elementary step CHC* + * → CH* + C* on Ir(211) by RPBE//rev-vdW-DF2 -> activation barrier from the adsorbed reactant 1.32 eV
Al(CH3)2(ads) → Al(CH3)(ads) + CH3(ads) on Mo(321) by optB88-vdW//rev-vdW-DF2 (remark: the same calculation in rev-vdW-DF2 missed its lab check) -> activation barrier from the adsorbed reactant 0.03 eV
amorphous phase of In-Ga-Zn-O with 2:1:1 cation stoichiometry, H atom (neighbours Zn at 1.67 Å (which has 3 O), In at 1.92 Å (4 O); nearest O at 2.67 and 2.68 Å) at an O vacancy holding one H (charge -1; as H on metal; the missing O was bonded to 3 In and 1 Zn; nearest metals Zn at 1.8 Å, In at 2.2 Å, In at 2.7 Å, In at 2.8 Å and In at 3.4 Å) by r2SCAN (remark: such values missed their lab check, which had only other elements; a learned potential made the glass; it may ionize in a larger cell; metals trap two of the electrons, and in HSE06 such forms are almost never as stable as charge +1) -> quadrupole coupling C_Q of ²H 0.060 MHz, field-gradient asymmetry η 0.33
gaseous hydridodimethylaluminium (AlHMe2), Al atom (bonded to H and 2 C), free molecule by r²SCAN ΔSCF on r²SCAN+rVV10 geometries (remark: its lab check passed, but lacked some of these elements; its calibration, in a metal, may not carry over) -> core-level Al 2p3/2 binding energy (from the vacuum level, calibrated to one measured line) 79.80 eV
O dangling bond (backed by one Ge) near the interface of GeO2 on Ge(001), 5.0 Å into the amorphous GeO2 from interface 2, total charge 0, reaction: O-H → bare O + H on a nearby anion by HSE06 + transition-state theory with a kT/h prefactor (remark: one path at one site in one model; not checked against measurements) -> log10 of the zero-point-corrected forward rate per second (at 125 °C) -10.6, log10 of the zero-point-corrected forward rate per second (at 400 °C) -0.7
lanthanum-doped wurtzite AlN (16.7% of cation sites), (0001) film, +3% biaxial strain, one Al40La8N48 SQS, single-domain by LDA (remark: not checked against measurements) -> elastic constant C11 248 GPa, elastic constant C12 103 GPa, elastic constant C13 103 GPa, elastic constant C33 249 GPa, elastic constant C44 85 GPa
intermediate 2 of the Y(OH)2(H2O)-OY(OH)2(H2O) + HF2⁻ reaction in water (Y–O scission, cluster model of Y2O3), 3 further explicit waters, etchant at 1 mol/L, a path on which the metal first binds the new group; at this point: with the bond whole and a new group other than water on the metal by ωB97M-V/SMD//B3LYP-D4 -> Y-O Wiberg bond order (bond to the leaving group) 0.41, intrinsic atomic orbital charge on the central Y 1.44 e, intrinsic atomic orbital charge on the leaving O -0.87 e
bare W(110), inhibitor layer of acetylacetone (enol) (bound by Hacac → C5H7O2* + ½ H2), 1.48 nm² cell, 0.7 molecules per nm² by r²SCAN+rVV10 (remark: this form may be reached only by further steps) -> fraction of the surface covered by the molecules' van der Waals spheres 0.25, diameter of the widest opening 7.8 Å, mean height of the molecules' top atoms above the surface 4.1 Å